* In on B's site in free-standing monolayer h-BN: r2SCAN+rVV10 most stable charge state for E_F at midgap -1 e
* zinc-blende GeSi [F4̄3m], interstitial Al (Alᵢ), ordered structure, +1 charge state, defect concentration 1×10²⁰ cm⁻³, electron-phonon scattering neglected: HSE06 (partly with r2SCAN force constants) + T-matrix and Boltzmann transport (remark: the same calculation in r2SCAN missed its lab check on dopants that give free carriers; from a small supercell, whose images affect the defect strongly; the real, disordered material conducts heat much less well) lattice thermal conductivity κ_L at 300 K with the defect modeled as a massless force-constant perturbation 83.8 W/m·K
* In-Ga-Zn oxide (amorphous, 3:1:2 metal atomic ratio), O atom (bonded to 1 In, 2 Ga and 1 Zn at 2.01 to 2.15 Å), quenched sample no. 3, free of defects: DFT-r2SCAN (remark: such values missed their lab check; a learned potential made the glass) electric quadrupole coupling constant C_Q of the O-17 nucleus -2.77 MHz, electric-field-gradient (EFG) asymmetry η 0.76
* SiI₃N(CH₃)₂(a) → N(CH₃)₂(a) + SiI₃(a) at the Si-terminated MoSi₂(112) surface, tetragonal polymorph: r2SCAN+rVV10//rev-vdW-DF2 (remark: not checked against measurements) ΔE of reaction with adsorbates at infinite separation -1.19 eV
* V [Im3̄m], one nitrogen atom captured by a single vacancy, N coordinated by 5 V, vacancy formation energy included, N referenced to gas-phase N₂: RPBE on rescaled r2SCAN geometries (remark: not checked against measurements; run without spin, though r2SCAN would give the crystal moments; a site further from the vacancy may bind it more) dissolution energy neglecting zero-point vibrations -0.03 eV, energy of dissolution (r2SCAN ZPVE included) 0.00 eV
* gaseous Se2, name: diselenium: ωB97M-V without VV10//ωB97X-D3(BJ) permanent dipole moment 0.00 D
* gas-phase abstraction Ru(EtCp)(dmpd) + CH3 → Ru(CH3C(CH2)CHC(CH2)CH2)(EtCp) + CH4, dmpd: 2,4-dimethylpentadienyl: ωB97M-V//ωB97X-D3(BJ) (remark: this method missed its lab check on transition metals' reaction enthalpies) reaction enthalpy ΔH_r (298 K) -42.3 kJ/mol, ΔG of reaction at 100 °C and 1 bar -42.1 kJ/mol, ΔG of reaction at 200 °C and 1 bar -41.3 kJ/mol, ΔG of reaction at 300 °C and 1 bar -40.3 kJ/mol, ΔG of reaction at 400 °C and 1 bar -39.1 kJ/mol
* reactant complex of the gas-phase oxidative addition Rh(Me-amd)(CO) + NH3 → RhH(Me-amd)(NH2)(CO), singlet; Me-amd: N,N'-dimethylacetamidinate: ωB97X-D3(BJ) distance between the N and H atoms whose bond is broken in the reaction 1.02 Å, Mayer bond order of the N–H bond broken in the reaction 0.97, rhodium–nitrogen distance for the bond that the reaction forms 2.12 Å, rhodium-nitrogen bond order from Mayer analysis for the bond that the reaction forms 0.41, rhodium–hydrogen distance for the bond that the reaction forms 2.64 Å, rhodium-hydrogen bond order from Mayer analysis for the bond that the reaction forms 0.00
* Al₃Sc [Pm3̄m], paired Al and Sc vacancies: RPBE (remark: the same calculation in r2SCAN missed its lab check on diffusion in compounds) effective defect formation energy in the stoichiometric compound at 300 °C 2.19 eV
* gas-phase dissociative ionization e⁻ + MoPhF5 → MoF5 + Ph⁺ + 2 e⁻: r2SCAN-D4//ωB97X-D3(BJ) (remark: not checked against measurements) minimum energy thermochemically required for the reaction at 0 K 9.89 eV
* free-standing (001)-cut membrane of rutile-structured SnO₂ (P42/mnm) comprising 10 cationic layers, pristine surface: r2SCAN+rVV10 (remark: this method missed its lab check) percentage change from bulk in the separation of cation layers 1 and 2 (labelled from the surface inwards, mean of upper and lower faces) -20.8 %, percentage change from bulk in the separation of cation layers 2 and 3 (labelled from the surface inwards, mean of upper and lower faces) 13.2 %, percentage change from bulk in the separation of cation layers 3 and 4 (labelled from the surface inwards, mean of upper and lower faces) -7.6 %, percentage change from bulk in the separation of cation layers 4 and 5 (labelled from the surface inwards, mean of upper and lower faces) 5.4 %, percentage change from bulk in the separation of cation layers 5 and 6 (labelled from the surface inwards, mean of upper and lower faces) -4.6 %
* O vacancy near the interface of a SiO₂ layer on the polar faces of GaN, 5.9 Å deep in a-SiO₂ on N-face GaN (0001̄), interface 2, 2 Si neighbours: TASK (remark: one site in one model; shallow levels aren't counted; includes a wider rearrangement of the stack) most stable defect charge state with the Fermi energy at the valence-band maximum of GaN 2 e, favored charge state under n-type-limit conditions, E_F = E_C of GaN 0.00 e
* 3C-SiC, substitutional Mn impurity at the Si site (Mn_Si), 1 × 10^20 defects per cm^3, each with charge +1 and 2 unpaired electrons, no phonon scattering by free carriers: PBEsol (partly with r2SCAN force constants) + T-matrix and Boltzmann transport (remark: the same calculation in r2SCAN missed its lab check on dopants that give free carriers; the defect's scattering is probably a little low; leaves out scattering by the defect's spin or reorientation; may not be converged in the phonon mesh; from a small supercell, whose images affect the defect strongly) phonon thermal conductivity at 200 K 403 W/m·K, phonon thermal conductivity at 400 K 194 W/m·K, phonon thermal conductivity at 600 K 133 W/m·K
* monoclinic ZrO₂, substitutional Te impurity at the O site (Te_O), 4-fold Zr-coordinated O site, mean distance 2.21 Å, total magnetic moment 0 μB for q = +4 and 1 μB for q = +3: DD-r2SCAN (remark: it has rearranged away from the named sites; one charge is never the lowest (negative U); an unsure charge correction; such values missed their lab check) full width at half maximum of the emission band at 0 K for electron capture at charge +4 0.50 eV
* amorphous Ta2O5 with 4.7 OH per nm², reaction Ru(PhEt)(Et-chd) → RuC8H12* + C8H10* (Ru(PhEt)(Et-chd) = (1-ethyl-1,4-cyclohexadiene)(ethylbenzene)ruthenium), 1.27 nm² cell: HSE06-D3(BJ)//r2SCAN+rVV10 (remark: r2SCAN+rVV10 missed its lab check on barriers; a lower path may exist; crowded by its periodic images; one patch of a glass that a learned potential made; the saddle may be that of another motion; the slab has a lower form) activation barrier from the adsorbed state 1.92 eV, transition-state energy relative to the separated reactants 0.22 eV
* the reaction WI3* → WI2* + I* on W(110): r2SCAN+rVV10//rev-vdW-DF2 (remark: the same calculation in rev-vdW-DF2 missed its lab check; a bond is so stretched that an adsorbate may be little more than its pieces) E_TS − E_IS, with the adsorbed reactant as initial state 0.30 eV
* insertion channel of the gas-phase SiCl₂ + TiI₄ reaction leading to Ti(SiCl₂I)I₃: r2SCAN-D4 on a saddle from the learned potential OrbMol-v2 (remark: not checked against measurements; DFT didn't confirm this saddle) relative electronic energy of the singlet TS for step 1 of 2 (separated reactants taken as zero) -29.5 kJ/mol, relative electronic energy of the singlet TS for step 2 of 2 (separated reactants taken as zero) -84.8 kJ/mol
* cubic diamond (C), complex formed by a substitutional O atom and a substitutional Ge atom (O_C–Ge_C), lowest-energy structure taken separately for each charge: DFT-HSE06 change in defect formation energy at -1.5% volumetric strain under hydrostatic deformation, charge state 0 547 meV, change in defect formation energy at +1.5% volumetric strain under hydrostatic deformation, charge state 0 -535 meV, formation energy shift for q = 0 under -2% in-plane biaxial strain on (001), energetically preferred orientation 645 meV, formation energy shift for q = 0 under +2% in-plane biaxial strain on (001), energetically preferred orientation -1544 meV, strain-induced shift in formation energy for the lowest-energy defect orientation, uniaxial stress along [110], -1% strain, q = 0 68 meV, strain-induced shift in formation energy for the lowest-energy defect orientation, uniaxial stress along [110], +1% strain, q = 0 -497 meV
* clean Cu(100), ordered monolayer of the carboxylic acid C13H26O2 (R-COOH → RCOO* + ½ H2, R = dodecyl), Γ = 3.94 molecules nm⁻², 1/cell: rev-vdW-DF2 (remark: this kind of calculation missed its lab check; such tilts were far too large) tail-group tilt (from surface normal) 48 degrees
* a-In-Ga-O (In:Ga = 1:1) containing an H_i defect, q = -1, H–Ga = 1.61 and 1.97 Å, nearest O at 2.42 Å from H: DFT-r2SCAN (remark: a learned potential made the glass; this method's wavenumbers just missed their lab check) ω_max of H (harmonic) 1713 cm-1, Bader charge of H -0.45 e
* polar orthorhombic (Pca21) ZrO2 with Ni on 3.12% of the cation sites and compensating vacancies on 1.56% of the O sites, stress-free, one quasi-random Zr31NiO63 cell, uniform polarization reversal with the polar and spacer layers swapping roles: r2SCAN+rVV10 (remark: this method missed its lab check; real films switch at far lower fields) intrinsic coercive field for forward switching, from the steepest slope of the energy path 9.7 MV/cm, E_c,int from the path's maximum slope, backward direction 7.3 MV/cm
* α-quartz SiO2 [P3221], Mg on Si's site next to interstitial K, charge -1, atom: K with 9 O at 2.40 to 3.01 Å, 1 Mg at 2.80 Å and 2 Si at 3.04 to 3.08 Å, part of the defect: PBEsol ΔSCF on r2SCAN geometries (remark: such values missed their lab check, which had only other elements) K 2p BE shift referenced to the K_i defect with charge +1 -2.27 eV
* tetragonal (P42/nmc) HfO2 with Y on 3.12% of the cation sites and Nb on 3.12% of the cation sites, stress-free, one quasi-random Hf30YNbO64 cell: DFT-HSE06 (remark: not checked against measurements) shortest edge length of the pseudo-cubic unit cell 5.064 Å, intermediate pseudocubic lattice parameter 5.068 Å, longest pseudocubic axis 5.198 Å
* OH-covered a-InGaZnO₄ with 6.9 OH nm⁻², reaction O-Ti(NMe2)3* + H2O → O-Ti(NMe2)2(OH)* + HNMe2 (co-reactant's ligand exchange; following O-H* + Ti(NMe2)4 → O-Ti(NMe2)3* + HNMe2; the grafted Ti is bonded to two O of the surface), slab model with a 1.16 nm² lateral cell: rev-vdW-DF2//r2SCAN+rVV10 (remark: r2SCAN+rVV10 missed its lab check on barriers; a higher saddle may lie on the way; one patch of a glass that a learned potential made) activation energy from the adsorbed state 0.75 eV, transition-state energy relative to the separated reactants -0.17 eV, E_a,rev (from an intermediate) 0.64 eV, ΔE‡_overall, largest rise from any state to a subsequent one, desorption step included 0.87 eV